First-principles data

the Ba-Sc-Pd compound BaSc<sub>2</sub>Pd<sub>9</sub> (R-3m, no. 166) was studied in r²SCAN, where its plasma frequency ω<sub>p</sub> equals 2.88 eV, its root mean square (RMS) electron velocity on the Fermi surface equals 2.83 ×10⁵ m/s, its electrical resistivity times electron MFP equals 18.9 ×10⁻¹⁶ Ω m², its minimum plasma frequency equals 2.07 eV, its maximum plasma energy ħω_p equals 3.21 eV and its product of bulk resistivity and mean free path (ρ<sub>0λ</sub>) along the optimal axis equals 15.9 ×10⁻¹⁶ Ω m².
GdV<sub>2</sub>O<sub>4</sub> (gadolinium vanadium oxide) (C2, no. 5) was studied in r2SCAN+U, where its average partial charge on gadolinium by Bader partitioning equals 2.13 e, its average partial charge on vanadium by Bader partitioning equals 1.70 e and its average partial charge on oxygen by Bader partitioning equals -1.38 e.
TiNb12Al3 (Pmmm) was studied in r²SCAN, where its reflectivity (450 nm) equals 57 %, its reflectivity (550 nm) equals 60 %, its reflectivity (633 nm) equals 62 % and its reflectivity (650 nm) equals 63 %.
Ba<sub>3</sub>TbInS<sub>6</sub> (barium terbium indium sulfide) (R-3c, no. 167) was studied in r2SCAN+rVV10 (remark: 4f levels left out), where its E above hull equals 0.0 meV per atom and its ρ equals 5.00 g/cm^3.
Within r2SCAN + spin-orbit coupling, Rb2B2S7 (C2/c) is found to have a valence-band spin splitting of 0.00 meV, a valence-band spin-splitting coefficient α of 0.00 eV Å, a conduction-electron spin splitting of 0.00 meV and a conduction-band spin-splitting constant α of 0.00 eV Å.
Within r²SCAN, the Pd-Au-Bi compound PdAuBi<sub>2</sub> (P-3m1, no. 164) is found to have an ε<sub>2</sub>^inter(0.5 eV) of 59, an ε<sub>2</sub>^inter(0.75 eV) of 70, an ε<sub>2</sub>^inter(1 eV) of 50, an ε<sub>2</sub>^inter(1.25 eV) of 35, an ε<sub>2</sub>^inter(1.5 eV) of 31 and an ε<sub>2</sub>^inter(2 eV) of 17.
Within r²SCAN, RbCoHfS<sub>3</sub> (rubidium cobalt hafnium sulfide) (P2<sub>1</sub>/m, no. 11) is found to have a m<sub>e</sub>* along b of 0.32 m_0, a conduction-band effective mass 9° off the bc-plane normal of 1.1 m_0 and an electron mass 9° off the c-axis of 3.3 m_0.
dittmarite-type KMnPO<sub>4</sub>·H<sub>2</sub>O was studied in r2SCAN+U (remark: elastically unstable), where its ρ equals 2.99 g/cm^3.